polar orthorhombic ZrO2 (space group 29) with cation-site Sc at 12.5% and compensating O vacancies on 3.12% of the O sublattice ((001) film at -2% biaxial strain, one quasi-random Zr28Sc4O62 cell) was studied in r²SCAN (remark: not checked against measurements; the polar phase is strongly distorted), where its a equals 5.146 Å, its lattice constant b equals 4.972 Å and its c-axis lattice parameter equals 5.173 Å.